Simulation summary

beta-silicon nitride, N_{i}, charge +2, spin 1/2, about Cs symmetry, nucleus: N with 3 Si at 1.68 to 1.76 Å, 3.35 Å from the atom with the most spin, mean of 2 alike / PBEsol on HSE06 geometries / ¹⁴N isotropic hyperfine coupling constant 2.55 MHz / ¹⁴N anisotropic hyperfine constant b (A∥ = a + 2b) 1.66 MHz / e²Qq/h (¹⁴N) -1.82 MHz / Voronoi spin population of the atom 0.030 electrons